Computed values

Calculations on dissociation of adsorbed SiI₃ into SiI₂* and I* on Si-terminated Mo₅Si₃(110) with optB88-vdW//rev-vdW-DF2 (remark: not checked against measurements) yield a reaction energy for separately adsorbed reactants and products of -0.99 eV.

Calculations on O interstitial near the amorphous La₂O₃/amorphous SiO₂ interface (3.2 Å into the amorphous La2O3 from interface 1, bonded to 4 La + 1 O at charge +2, bonded to 4 La at charge -2, Fermi level at the VBM of amorphous La2O3, against O2 molecules) with HISS (remark: one site in one model; includes a wider rearrangement of the stack; its depth differs with its charge; not checked against measurements) yield an E_form(q = -1) of 2.52 eV.

With r²SCAN, we obtain for polar orthorhombic (Pca21) HfO₂ with Y on 12.5% of the cation sites and compensating vacancies on 3.12% of the O sites ((001) film at -2% biaxial strain, one quasi-random Hf28Y4O62 cell, single domain, axis 1 the long one and 3 along the polarization as counted from fluorite) (remark: not checked against measurements) an elastic constant C44 of 81 GPa, an elastic constant C55 of 70 GPa and an elastic constant C66 of 115 GPa.

Calculations on one NH3 molecule in amorphous As2Se3 (at one cell's lowest site, centred 2.2 Å from the nearest atom of the undisturbed glass, closest contact N to As 2.38 Å) with r2SCAN+rVV10 (remark: not checked against measurements; a learned potential made the glass; counted from a lower form of the glass) yield an incorporation energy relative to the isolated gas species (negative if bound) of -0.60 eV and a zero-point energy correction to the solution energy of 0.09 eV.

Calculations on an In atom (with a share of the trapped electrons; neighbours O at 2.14, 2.16 and 2.26 Å; nearest metal Zn at 2.56 Å; 3.63 Å from the defect) at interstitial H (charge -1; as a hydroxyl; nearest metals Zn at 2.3 Å, Zn at 2.4 Å, Ga at 2.6 Å, Zn at 2.6 Å and In at 3.0 Å) in amorphous In-Ga-Zn oxide (In:Ga:Zn = 1:3:6) with r²SCAN (remark: not checked against measurements; a learned potential made the glass; metals trap two of the electrons, and in HSE06 such forms are almost never as stable as charge +1; includes a lasting rearrangement of the glass; without the cell's charged background, about 0.2 eV higher per unit of positive charge; with the core hole its sign may differ) yield an initial-state contribution to the In 1s binding energy shift from the average over In atoms in the defect-free film of 0.32 eV and a defect-induced initial-state shift in the In 1s binding energy of the same atom of -0.13 eV.

Calculations on a C atom (in C5H7O2; bonded to 3 H and C; one of 2 alike) of reacted acetylacetone (enol) (split into C5H7O2 (on La) and H (on O)) on clean (0001) surface of hexagonal La₂O₃ (coverage 0.83 per nm²) with PBEsol ΔSCF on r2SCAN+rVV10 geometries (remark: its lab check passed, but had no case like this; other products may be lower; a little less sure, as it converged slowly) yield a binding energy Eb of the carbon 1s level with respect to the vacuum level of the surface without adsorbates (calibrated to one measured line) of 289.87 eV.

With LAK on r2SCAN geometries, we obtain for an O vacancy holding one H (charge 0; as H on metal; the missing O was bonded to 1 Ga and 2 Zn; nearest metals Ga at 1.6 Å, Zn at 1.9 Å, Zn at 1.9 Å, Zn at 2.9 Å and Ga at 3.2 Å) in amorphous Ga-Zn oxide (Ga:Zn = 1:5) (remark: not checked against measurements; a learned potential made the glass; it may ionize in a larger cell; this form is never the stable one in HSE06) a root-mean-square width of the entire electron spin resonance spectrum arising from indium, gallium and hydrogen hyperfine interactions of 73.2 mT, an RMS field spread σB of the whole In, Ga and H EPR hyperfine pattern about its center of gravity (largest single-nucleus contribution excluded) of 3.7 mT and a PR_spin (fraction of cell, ≈150 atoms) of 0.056.

With RPBE//r2SCAN+rVV10, we obtain for the etch reaction CuBr(s) + NH3(g) → CuBr(NH3)(g) of CuBr bulk [F-43m] (remark: only r2SCAN+rVV10 has a lab check's verdict) a ΔE_overall per atom removed of -0.25 eV.

Calculations on tetragonal (P42/nmc) Hf0.5Zr0.5O2 with Se on 1.56% of the anion sites (stress-free, one quasi-random Hf16Zr16O63Se cell) with GGA-PBEsol (remark: the same calculation in r2SCAN+rVV10 missed its lab check; the tetragonal cell is distorted, and is tetragonal only on average) yield an energy referenced to the polar Pca21 structure of 51.3 meV per formula unit.

Calculations on the reaction Si-O + CH3OH → Si-OCH3 + H-O of one molecule with one Si-O bond in amorphous SiOC (9 at.% C, no H, modeled as Si₄₂C₁₀O₆₄) (at one 1.67 Å bond picked for a low transition state, with the attacked Si bonded to 4 O, and the leaving O to 2 Si at an angle of 133° to the bond) with PBE0-D3(BJ) on r2SCAN+rVV10 geometries (remark: the glass is a bond-switching model) yield a theoretical Γ-point band gap of the cell before the molecule is introduced of 6.71 eV, a theoretical Γ-point band gap of the supercell in the pre-reaction complex of 6.72 eV, a theoretical supercell bandgap at the Γ point in the transition state of 6.80 eV and a theoretical HOMO–LUMO gap of the product cell at Γ of 6.87 eV.

Calculations on the band of the antisymmetric Hf-O stretch of OH bonded to Hf (mixed with the bend of OH bonded to Hf; the higher in wavenumber of 2 such; one mode per cell) at the reacting site before the step O-H* + O-Hf(OH)3* → (O)2Hf(OH)2* + H2O (earlier: HfCl4 binds at O-H and loses Cl as HCl, then H2O replaces the grafted group's Cl with OH, releasing HCl (three times)) on (0001)-oriented α-Al₂O₃ with a hydroxylated surface (15.3 bridging OH sites/nm²) (1.4 nm² cell) with r2SCAN+rVV10 yield an average length of the stretching bonds of 1.995 Å, a longitudinal interatomic force constant (Cartesian IFC) of the bond of 15.8 eV/Å² and an assigned motion's contribution to the vibrational band of 41 %.

Calculations on an O atom (bonded to 1 In and 2 Zn; to 2 In and 2 Zn without the defect; 3.91 Å from the defect) at interstitial H (charge -1; as H on metal; nearest metals Zn at 1.7 Å, In at 1.9 Å, Zn at 2.2 Å, Zn at 3.3 Å and In at 3.5 Å) in amorphous mixed oxide of indium, gallium and zinc in the atomic proportions 5:1:6 with LAK on r2SCAN geometries (remark: such values missed their lab check; a learned potential made the glass; usually not the lowest form at this charge) yield a ¹⁷O QCC (C_Q) of 3.28 MHz.

Calculations on Au on Sn's site in rutile SnO2 [P42/mnm] (charge -1, spin 1, about D2h symmetry, nucleus: Sn with 6 O at 2.02 to 2.08 Å, 3.73 Å from the atom with the most spin, mean of 4 alike) with PBEsol on HSE06 geometries (remark: the ground state is unsure) yield a N↑ − N↓ in the atom's Voronoi cell of 0.007 electrons.

With ωB97X-D3(BJ), we obtain for the TS for the abstraction HfF₄ + SiCl₃ → HfF₃ + SiCl₃F in the gas phase (doublet path) a net unpaired spin population on the atoms from the first reactant of 0.09.

With HSE06 on r2SCAN geometries, we obtain for a Zn atom (bonded to 4 O; 3.50 Å from the defect) at interstitial H (charge -1; as a hydroxyl; nearest metals Ga at 2.4 Å, Ga at 2.5 Å, Zn at 2.8 Å, Ga at 2.8 Å and Zn at 3.3 Å) in amorphous ternary oxide containing gallium and zinc in a mole ratio of 1 to 2 (remark: such values missed their lab check; a learned potential made the glass; it may ionize in a larger cell; metals trap two of the electrons, and in HSE06 such forms are almost never as stable as charge +1; includes a lasting rearrangement of the glass) a ⁶⁷Zn C_Q of 38.1 MHz.

Calculations on Ti substitution for Si at the (111) TB in MnP-type NiSi (one solute atom per 1.14 nm²) with GGA-PBEsol (remark: not checked against measurements; the cut leaves faces that lie above the crystal's plain ones) yield a Rice-Wang change in work of separation per solute atom, solute left in its as-cleaved position (negative if embrittling) of -0.22 eV.

With HSE, we obtain for the V(O)–Ti(Mg) complex in rock salt magnesium oxide (charge -1, spin 3/2, about C4v symmetry, nucleus: O with 5 Mg at 2.01 to 2.12 Å and 1 Ti at 2.24 Å, 2.24 Å from the atom with the most spin, mean of 4 alike) a principal component of A(¹⁷O) with the smallest absolute value of 1.01 MHz, a ¹⁷O A-tensor eigenvalue of intermediate magnitude of -2.40 MHz, a ¹⁷O principal hyperfine coupling constant (largest in magnitude) of -3.39 MHz and a core contribution to the ¹⁷O Fermi contact term of 1.28 MHz.

Calculations on an O atom (bonded to 2 In and 2 Ga; 4.00 Å from the defect) at interstitial H (charge -1; as H on metal; nearest metals In at 1.8 Å, Ga at 2.3 Å, Ga at 2.5 Å, In at 3.0 Å and In at 3.1 Å) in amorphous In-Ga oxide (In:Ga = 1:2) with r²SCAN (remark: such values missed their lab check; a learned potential made the glass; usually not the lowest form at this charge) yield a ¹⁷O QCC (C_Q) of -2.98 MHz and a quadrupolar asymmetry parameter ηQ of 0.79.

With HSE06 at r2SCAN's lattice, we obtain for Sn on In's site next to interstitial H in CuAu-I ordered InGaAs2 [P-4m2] (In and Ga in alternate (001) planes (the real alloy is mostly random), charge 0, Cs symmetry, local vibrational mode: the 2nd highest of 3, a bend or wag of H across its bond to Sn) a harmonic wavenumber for a supercell of 64 lattice sites with single-k-point sampling of 767 1/cm.

Calculations on the band of the C-C stretch of CH bonded to two C and Ru (mixed with the bend of CH bonded to two C and Ru; the higher in wavenumber of 2 such; 2 modes per cell) at the reacting site after the step O-H* + RuCpEt(CO)2 → O-Ru(C5H5)(CO)2* + C2H6 on hydroxylated α-cristobalite SiO₂(101) (single silanols, 4.9 OH/nm²) (1.6 nm² cell) with rev-vdW-DF2 (remark: not checked against measurements; the product may have lower forms) yield an infrared intensity I⊥ (per cell, field perpendicular to the surface plane) of 0.4 km/mol.

With HSE06 on r2SCAN geometries, we obtain for an O atom (bonded to 1 Ga and 2 Zn at 1.82 to 1.96 Å) in amorphous Ga-Zn oxide (Ga:Zn = 1:1) (defect-free, quenched sample 4) (remark: such values missed their lab check; a learned potential made the glass) a ¹⁷O QCC (C_Q) of 5.33 MHz.

With r2SCAN+rVV10, we obtain for the reaction SiH4(g) → SiH3* + H* (dissociative adsorption; SiH3 goes to the As atom and H to the Ga atom) at two top atoms that face each other across a trough (bare Ga and bare As) on clean (110) surface of GaAs (1.35 nm² cell) a zero-point vibrational energy (ZPVE) correction to the barrier height, measured from the adsorbed state of -0.01 eV, a zero-point vibrational energy (ZPVE) correction to the TS energy, relative to the separated reactants of 0.03 eV, a zero-point energy correction to the adsorption energy before reaction of 0.04 eV and a difference in zero-point energy between the product and the separated reactants (product minus reactants) of 0.03 eV.

With RPBE on r2SCAN geometries, we obtain for dissolved Re in TiB2 [P6/mmm] (rich limits set by the pure elements or spontaneous vacancies, ignoring other compounds) (remark: the same calculation in r2SCAN missed its lab check; may not be converged with the cell's size; this route is in doubt) an equilibrium activation energy for diffusion by the Ti vacancy mechanism, relative to its most stable site (Ti-rich limit) of 10.88 eV and an equilibrium activation energy Q for diffusion via Ti vacancies in the B-rich limit, measured from its lowest-energy site of 7.78 eV.

With HSE06 on r2SCAN geometries, we obtain for an O atom (bonded to 4 In and 1 Zn; 3.47 Å from the defect) at an O vacancy with one H 3.7 Å away (charge -1; as H on metal; the missing O was bonded to 3 In; the metals nearest to the vacant site are In at 1.9 Å, In at 2.0 Å, In at 2.4 Å, In at 2.7 Å and Zn at 4.0 Å) in amorphous ternary oxide containing indium and zinc in a mole ratio of 5 to 1 (remark: such values missed their lab check; a learned potential made the glass; the structure isn't a minimum in HSE06; it may ionize in a larger cell; metals trap two of the electrons, and in HSE06 such forms are almost never as stable as charge +1; the sign means little, as η is near 1) a ¹⁷O QCC (C_Q) of 1.55 MHz.